First-principles data

O at the (11-22)[1-100] symmetric tilt grain boundary in hcp Ru (interstitial, 1.06 solute atoms per nm²) was studied in r2SCAN meta-GGA, where its shortest O-Ru distance equals 1.96 Å, its Bader charge of the O solute equals -1.03 e and its expansion normal to the boundary, relative to the clean one equals 0.05 Å.